the fifth transition state in the aqueous cleavage of the Ge-O bond of Ge(OH)F2-OGe(OH)3 (a cluster model of GeO2) by H2O2 (keeping its O-O bond), 3 further explicit waters, etchant at 1 mol/L, associative path; at this point: Ge-O breaks
functional: ωB97M-V/SMD//B3LYP-D4
Ge-O Wiberg bond order (bond to the leaving group): 0.09
intrinsic atomic orbital charge on the central Ge: 1.80 e
intrinsic atomic orbital charge on the leaving O: -0.81 e

the first transition state in the aqueous cleavage of the Ge-O bond of Ge(OH)2F-OGe(OH)3 (a cluster model of GeO2) by F⁻, 3 further explicit waters, etchant at 1 mol/L, associative path; at this point: Ge-F forms
functional: ωB97M-V/SMD//B3LYP-D4
Ge-O Wiberg bond order (bond to the leaving group): 0.77
intrinsic atomic orbital charge on the central Ge: 1.82 e
intrinsic atomic orbital charge on the leaving O: -0.94 e
Ge-F Wiberg bond order (forming bond): 0.10

the fourth transition state in the aqueous cleavage of the Ge-O bond of Ge(OH)2F-OGe(OH)3 (a cluster model of GeO2) by F⁻, 3 further explicit waters, etchant at 1 mol/L, associative path; at this point: Ge-O breaks
functional: ωB97M-V/SMD//B3LYP-D4
Ge-O Wiberg bond order (bond to the leaving group): 0.08
intrinsic atomic orbital charge on the central Ge: 1.78 e
intrinsic atomic orbital charge on the leaving O: -0.86 e

second intermediate in the aqueous cleavage of the Ge-O bond of GeH(GeH3)2-OH (a cluster model of germanium) by F⁻, 3 further explicit waters, etchant at 1 mol/L, associative path; at this point: adduct
functional: ωB97M-V/SMD//B3LYP-D4
Ge-O Wiberg bond order (bond to the leaving group): 0.23
intrinsic atomic orbital charge on the central Ge: 0.60 e
intrinsic atomic orbital charge on the leaving O: -0.79 e
Ge-F Wiberg bond order (new bond): 0.45